Calculated properties

| Compound | System | Method | Remark | Result |
|---|---|---|---|---|
| amorphous In-Ga oxide (In:Ga = 3:1) | In atom (bonded to 4 O at 2.06 to 2.13 Å), defect-free, quenched sample 1 | r2SCAN with semicore states | such values missed their lab check, which had only other elements; a learned potential made the glass | quadrupole coupling C_Q of ¹¹⁵In -199 MHz |
| amorphous InGaZnO4 of low density (4.75 g/cm³) | In atom (bonded to 4 O and 1 H; to 5 O without the defect; 1.84 Å from the defect) at an O vacancy holding two H (charge 0; as two H on metals; the missing O was bonded to 2 In and 1 Zn; nearest metals In at 2.1 Å, In at 2.5 Å, Zn at 2.5 Å, Zn at 2.6 Å and Zn at 3.7 Å) | r2SCAN | such values missed their lab check, which had only other elements; a learned potential made the glass | quadrupole coupling C_Q of ¹¹⁵In -272 MHz; field-gradient asymmetry η 0.37 |